compound	symmetry	case	method	remark	result
Au5Ag2Al	Pbam, #55	-	PET-OMAD-S (machine-learned potential)	without LO-TO splitting	top optical phonon 254 cm-1
Hf3PtSe8	C2/m, #12	neutral H in an interstitial position (H_i), 36-atom cell, from the pure elements	rVV10	-	defect formation energy 0.72 eV
Cs2NaAsBr6	Fm-3m, #225	neutral native Na interstitial (Na_i), 30-atom cell, from the pure elements	r2SCAN	-	defect formation energy -0.17 eV
Rb2LiRhBr6 (10-10)	P-3m1, #164	18.9 Å film	PBEsol	-	electron affinity 3.74 eV
AgCu2PS4	Pmn21, #31	Pd replacing Cu (PdCu), 6.25% Pd	LDA	doubtful: the moment doesn't fit the electron count, so bands are partly filled on this k-mesh	net spin moment of the cell 0.807 μB; largest spin moment on one atom 0.304 μB
Hf3Ru2Ir	P4/mmm, #123	-	revTPSS	-	density of states within about 0.4 eV of the Fermi level 0.549 states/eV per atom
TiMoGa	I4mm, #107	Al replacing Ga (AlGa), 1 in 9	r2SCAN	-	substitution energy 0.06 eV
HfNi3Ge2	P63/mmc	neutral Hf-on-Ni antisite (14-fold site), 36-atom cell, from the pure elements	PET-OMat-S (machine-learned potential)	-	defect formation energy 0.23 eV
BaPtIn3 (100)	I4mm, #107	9.5 Å film	v2-sregTM	-	density of states within about 0.2 eV of the Fermi level 0.554 states/eV per atom
ScCu9In2	C2/m, #12	neutral Cu vacancy defect (VCu) (site 1 of 3), 36-atom cell	r2SCAN	-	mean outward shift of the defect site's first shell of neighbours -0.035 Å; largest shift of a host atom 0.043 Å
CoPt (001)	I41/amd, #141	9.4 Å film	HSE06	doubtful: it includes the strain energy of another functional's geometry	surface energy 1.41 J/m2
Zr3RuRh2	P-3m1	(10-10) surface, 4.0 Å film	r2SCAN+rVV10+SOC	-	work function 3.58 eV